Mg2SnTe4 (I-42m) by BLYP+D3(BJ) (remark: doubtful) -> effective mass of electrons 0.40 m0